DFT-r2SCAN run on Sr2Cu3AlGe4 [P-4m2] finished: optical reflectivity R at 450 nm = 45 %, optical reflectivity R at 550 nm = 40 %, optical reflectivity R at 633 nm = 44 %, optical reflectivity R at 650 nm = 46 %
DFT-r2SCAN run on Pd6AgSb [P4/mmm] finished: optical reflectivity R at 450 nm = 57 %, optical reflectivity R at 550 nm = 60 %, optical reflectivity R at 633 nm = 65 %, optical reflectivity R at 650 nm = 64 %
r2SCAN+rVV10 run on BaPdPtBi2 [P21/m] finished: optical reflectivity R at 450 nm = 39 %, optical reflectivity R at 550 nm = 42 %, optical reflectivity R at 633 nm = 49 %, optical reflectivity R at 650 nm = 50 %
DFT-r2SCAN run on LaYAgAu [Amm2] finished: optical reflectivity R at 450 nm = 41 %, optical reflectivity R at 550 nm = 56 %, optical reflectivity R at 633 nm = 63 %, optical reflectivity R at 650 nm = 64 %
DFT-r2SCAN run on Zr6Rh5Au [Immm] finished: optical reflectivity R at 450 nm = 35 %, optical reflectivity R at 550 nm = 40 %, optical reflectivity R at 633 nm = 58 %, optical reflectivity R at 650 nm = 61 %
DFT-r2SCAN run on PdPtZn [Cm, no. 8] finished: optical reflectivity R at 450 nm = 57 %, optical reflectivity R at 550 nm = 62 %, optical reflectivity R at 633 nm = 63 %, optical reflectivity R at 650 nm = 64 %
DFT-r2SCAN run on MgAgIn₂ [I4/mmm, no. 139] finished: optical reflectivity R at 450 nm = 84 %, optical reflectivity R at 550 nm = 84 %, optical reflectivity R at 633 nm = 84 %, optical reflectivity R at 650 nm = 85 %
DFT-r2SCAN run on Ti₄In₂CN [P3̄m1, no. 164] finished: optical reflectivity R at 450 nm = 48 %, optical reflectivity R at 550 nm = 53 %, optical reflectivity R at 633 nm = 53 %, optical reflectivity R at 650 nm = 54 %
r2SCAN+rVV10 run on Ag₂AuGeSe₄ [I4̄, no. 82] finished: optical reflectivity R at 450 nm = 23 %, optical reflectivity R at 550 nm = 21 %, optical reflectivity R at 633 nm = 24 %, optical reflectivity R at 650 nm = 26 %
DFT-r2SCAN run on WAl [Fd3̄m, no. 227] finished: optical reflectivity R at 450 nm = 44 %, optical reflectivity R at 550 nm = 56 %, optical reflectivity R at 633 nm = 63 %, optical reflectivity R at 650 nm = 63 %
DFT-r2SCAN run on Mg₄RhBi [C2/c, no. 15] finished: optical reflectivity R at 450 nm = 53 %, optical reflectivity R at 550 nm = 48 %, optical reflectivity R at 633 nm = 51 %, optical reflectivity R at 650 nm = 51 %
r2SCAN+rVV10 run on Eu5Sn2As6 [Pbam] finished: optical reflectivity R at 450 nm = 38 %, optical reflectivity R at 550 nm = 35 %, optical reflectivity R at 633 nm = 35 %, optical reflectivity R at 650 nm = 35 %